Calculated properties

Formula & Symmetry & System & Method & Mean atomic volume [A^3/atom] \\
\hline
ZrWN$_2$ & P-6m2, hexagonal & at 7.5 GPa & PBEsol & 10.6 \\